At the DFT (PBEsol) level, Ba3Ga2Ge2 (No. 71) shows a volume of 30.3 Å³ per atom.

According to DFT (r2SCAN), CdO5RhSr2 (No. 71) has a volume of 14.2 Å³ per atom.

At the DFT (r2SCAN) level, TiNb2 (Cmcm) (-1% biaxial strain in the (100) plane) shows a volume of 17.5 Å³ per atom.

According to DFT (LDA), Heusler GaRu2Ti has a volume of 13.5 Å³ per atom.

At the DFT (PBEsol) level, GeHfMg2O6 (No. 146) shows a volume of 10.5 Å³ per atom.

At the DFT (PBEsol) level, Co9CuSn2 (No. 164) shows a volume of 12.0 Å³ per atom.

At the MACE-MPA-0 (machine-learned potential) level, Al4AuNi7 (No. 6) shows a volume of 12.2 Å³ per atom.

At the DFT (PBEsol) level, W2CrMn3 (R-3m) shows a volume of 12.2 Å³ per atom.